{"compound": "Ba₂TiSnO₆ (barium titanium tin oxide)", "space_group": "P4/mmm, No. 123", "system": "-0.8% biaxial strain in the (100) plane", "method": "PBEsol", "E_strain [meV atom⁻¹]": 1.993, "half-trace of the in-plane stress tensor (compression negative) [GPa]": -2.788}
{"compound": "GaAl₂ intermetallic", "space_group": "P3̄m1, No. 164", "system": "-1.2% biaxial strain in the (0001) plane", "method": "PET-OMat-S (machine-learned potential)", "E_strain [meV atom⁻¹]": 0.940, "half-trace of the in-plane stress tensor (compression negative) [GPa]": -0.794}
{"compound": "VWN2", "space_group": "Imm2", "system": "+2.4% uniaxial strain along [001]", "method": "MACE-MPA-0 (machine-learned potential)", "E_strain [meV atom⁻¹]": 6.838, "applied uniaxial stress (σ > 0 for tension) [GPa]": 9.459}
{"compound": "boron phosphide", "space_group": "P6₃/mmc, No. 194", "system": "-1% uniaxial strain along [1-100]", "method": "rev-vdW-DF2", "E_strain [meV atom⁻¹]": 1.927, "applied uniaxial stress (σ > 0 for tension) [GPa]": -3.852}
{"compound": "Fe3CoPt3Ni5", "space_group": "Pmmm", "system": "+2.25% shear strain between [001] and [100]", "method": "PET-OMat-S (machine-learned potential)", "E_strain [meV atom⁻¹]": 2.851, "τ [GPa]": 3.372}
{"compound": "ZrTiN₂ (zirconium titanium nitride)", "space_group": "P3m1, No. 156", "system": "+0.5% biaxial strain in the (0001) plane", "method": "PET-OMAD-S (machine-learned potential)", "E_strain [meV atom⁻¹]": 0.639, "half-trace of the in-plane stress tensor (compression negative) [GPa]": 1.913}
{"compound": "TiWTe8", "space_group": "P422", "system": "+2.4% biaxial strain in the (001) plane", "method": "PBEsol", "remark": "doubtful", "E_strain [meV atom⁻¹]": 9.640}
{"compound": "silica", "space_group": "P6₂22, No. 180", "system": "+3% biaxial strain in the (11-20) plane, other dimensions held", "method": "non-SCC DFTB (tight binding)", "E_strain [meV atom⁻¹]": 23.97, "half-trace of the in-plane stress tensor (compression negative) [GPa]": 9.341}